crystal & method & remark & k_edge per path for hopping along the step foot (T = 25 °C) [s⁻¹] & k_edge per path for hopping along the step foot (T = 100 °C) [s⁻¹] & k_edge per path for hopping along the step foot (T = 250 °C) [s⁻¹] & k_edge per path for hopping along the step foot (T = 400 °C) [s⁻¹] \\
\hline
single platinum adatom at the B-type step edge, with its triangular microfacet, on magnesium (0001) & transition-state theory on RPBE with r²SCAN+rVV10's prefactor & the same calculation in r2SCAN+rVV10 missed its lab check on barriers; the adatom is metastable, as it's lower once it enters or rearranges the surface & 140000 & 3.8e+06 & 1.6e+08 & 1.3e+09 \\
single Ag atom adsorbed at a close-packed step of Al(100) & transition-state theory on PBEsol with r²SCAN+rVV10's prefactor & the same calculation in r2SCAN+rVV10 missed its lab check on barriers & 390000 & 9.5e+06 & 3.6e+08 & 2.7e+09 \\
single Au atom adsorbed at a close-packed step of Ni(100) & transition-state theory on RPBE & the same calculation in r2SCAN+rVV10 missed its lab check on barriers & 5.6e+08 & 2.9e+09 & 1.8e+10 & 5.1e+10 \\
single Bi atom adsorbed at an A-type, square-microfaceted step of Pd(111) & transition-state theory on RPBE with PBEsol's prefactor & the same calculation in r2SCAN+rVV10 missed its lab check on barriers; the slab's magnetism may be an artefact & 1.1e+06 & 2e+07 & 5.3e+08 & 3.3e+09 \\